Simulation summary

The reaction [C4H9S]* + MoO2Cl2 → Cl* + [C4H9S]MoO2Cl* at a full inhibitor layer of butanethiol (bound by BuSH + OH* → C4H9S* + H2O; 3.8 per nm²), less one molecule per cell, on m-HfO2(-111) with surface hydroxyls present as bridging OH (2.3 nm⁻²) and terminal OH (2.3 nm⁻²) (1.31 nm² cell, gas at 10 Pa) was studied in transition-state theory on optB88-vdW//r2SCAN+rVV10 (remark: not checked against measurements; from a constrained structure, not a true saddle; in the adsorbed product the ligand only bridges to the surface; the product can fall back, so it assumes a further step that takes 1 s; the separated products may be too high; with estimated vibrations), where its log10 of the net rate per site in s⁻¹ at 250 °C, ignoring competing reactions equals -1.4, its log10 of the net rate per site in s⁻¹ at 400 °C, ignoring competing reactions equals -1.5 and its log10 of the net rate per site in s⁻¹ at 550 °C, ignoring competing reactions equals -3.5.